First-principles data

Calculations on Pd single atom on a free-standing 1H-MoS2 monolayer with a single O-for-S substitution in the top S layer (as adsorbed, bottom-side approach) with r2SCAN+rVV10 yield a Bader charge of Pd of 0.23 e, a m_Hirshfeld(Pd) of 0.00 μB, a spin moment of the whole cell (N↑ − N↓) of 0 μB, a distance of closest approach between Pd and S atoms of 2.31 Å and a distance of closest approach between Pd and Mo atoms of 2.80 Å.

Calculations on migration of the Pd interstitial in cubic TiN (titanium(III) nitride) (Fm-3m) with DFT-r2SCAN yield a net atomic charge of Pd from Bader analysis, lowest-energy state of 0.06 e, a μ(Pd) in the lowest-energy state of 0.0 μB, a relaxation volume Ω_rel of the lowest-energy state of 26.1 Å3, a d_min(Pd-N) in the lowest-energy configuration of 2.07 Å and a d_min(Pd-Ti) in the lowest-energy configuration of 2.25 Å.

With DFT-r2SCAN, we obtain for Pd replacing Nb at the coherent twin interface with (112) twin plane in cubic Nb (columbium) (Im-3m) (after a lateral shift from the ideal structure) a palladium Bader net charge at the nearest site to the fault plane of -1.35 e, a shortest interatomic distance from Pd at the site adjacent to the fault plane (closest site) of 2.818 Å, a Bader charge of Pd far from the fault of -1.38 e, a shortest interatomic distance to Pd at a site far from the fault of 2.861 Å and a defect relaxation volume away from the fault, in the bulk-like region of -4.2 Å3.